Q: What does r2SCAN+rVV10 give for CaHfSe3 (space group P6_3/mmc)?
A: The DOS(EF) (with SOC) is 0.05 per eV per atom.

Task: estimate the r2SCAN+rVV10 result for La3AgSnSe7 (space group P6_3).
Answer: Ag 4d electron count per atom (filled states) 9.8, VBM-referenced center of mass of the occupied Ag 4d partial DOS -3.85 eV, La 5d electron count per atom (filled states) 1.8, La 4f electron count per atom (filled states) 0.2, VBM-referenced center of mass of the occupied La 4f partial DOS -1.31 eV and Sn 5s electron count per atom (filled states) 1.2